Calculated properties

Task: estimate the r2SCAN result for MnFe3SiSe2Cl2 [P3m1].
Answer: modulus of rigidity (G) 12 GPa and modulus of elasticity 32 GPa

Q: What does r2SCAN give for RaPdSi [P2_13]?
A: The modulus of rigidity (G) is 27 GPa and the modulus of elasticity is 72 GPa.

Task: estimate the r2SCAN result for Ca5Al2 [Ibam].
Answer: modulus of rigidity (G) 19 GPa and modulus of elasticity 47 GPa

Q: What does r2SCAN give for Sc4Zr4C7 [I4/mmm]?
A: The modulus of rigidity (G) is 125 GPa and the modulus of elasticity is 303 GPa.

Q: What does r2SCAN give for ZnBeGe2N4 [Pc]?
A: The modulus of rigidity (G) is 126 GPa and the modulus of elasticity is 310 GPa.

Q: What does r2SCAN+rVV10 give for Ga5AlO9 [P-3]?
A: The modulus of rigidity (G) is 113 GPa and the modulus of elasticity is 294 GPa.

Task: estimate the r2SCAN result for ScTiN [Cmmm].
Answer: modulus of rigidity (G) 109 GPa and modulus of elasticity 270 GPa

Q: What does r2SCAN give for GaVO4 [C2/m]?
A: The modulus of rigidity (G) is 49 GPa and the modulus of elasticity is 133 GPa.

Task: estimate the r2SCAN result for Sr2ZnO3 [Immm].
Answer: modulus of rigidity (G) 52 GPa and modulus of elasticity 133 GPa

In the lab, WN (phase not stated) shows a Young's modulus of 390 GPa (single crystal).
Task: estimate the r2SCAN result for δ-WN.
Answer: modulus of rigidity (G) 177 GPa and modulus of elasticity 463 GPa

Task: estimate the r2SCAN result for Y9Rh4Pd23 [P4/mmm].
Answer: modulus of rigidity (G) 62 GPa and modulus of elasticity 161 GPa

Task: estimate the r2SCAN+rVV10 result for LiInTe2 [P-4m2].
Answer: modulus of rigidity (G) 12 GPa and modulus of elasticity 32 GPa

Task: estimate the r2SCAN+U+rVV10 result for CoSeO3·H2O [P2_1/c].
Answer: modulus of rigidity (G) 24 GPa and modulus of elasticity 58 GPa

Q: What does r2SCAN give for CaNd2Os3Si9 [Cmmm]?
A: The modulus of rigidity (G) is 55 GPa and the modulus of elasticity is 144 GPa.

Q: What does r2SCAN+U+rVV10 give for Pb2Mn3O8 [R-3m]?
A: The modulus of rigidity (G) is 38 GPa and the modulus of elasticity is 95 GPa.

Task: estimate the r2SCAN result for CaCu3AlSi [P2/m].
Answer: modulus of rigidity (G) 65 GPa and modulus of elasticity 162 GPa

Q: What does r2SCAN give for NdMgSi2 [I4_1/amd]?
A: The modulus of rigidity (G) is 57 GPa and the modulus of elasticity is 138 GPa.

Task: estimate the r2SCAN+U result for LiCo34BO36 [Pm].
Answer: modulus of rigidity (G) 36 GPa and modulus of elasticity 100 GPa

Task: estimate the r2SCAN+rVV10 result for TlGe2PH4Cl6 [P2_1].
Answer: modulus of rigidity (G) 6 GPa and modulus of elasticity 16 GPa

Task: estimate the r2SCAN+U result for La2MgNiO6 [R-3].
Answer: modulus of rigidity (G) 76 GPa and modulus of elasticity 199 GPa

Task: estimate the r2SCAN result for PaB2C [Pmma].
Answer: modulus of rigidity (G) 164 GPa and modulus of elasticity 394 GPa

Q: What does r2SCAN give for Hf2Zr2TiC3N2 [Cm]?
A: The modulus of rigidity (G) is 193 GPa and the modulus of elasticity is 460 GPa.

Task: estimate the r2SCAN result for Pd5AlSi [P4/mmm].
Answer: modulus of rigidity (G) 67 GPa and modulus of elasticity 180 GPa

Task: estimate the r2SCAN result for Mn4Al4Ge [P4/nmm].
Answer: modulus of rigidity (G) 80 GPa and modulus of elasticity 188 GPa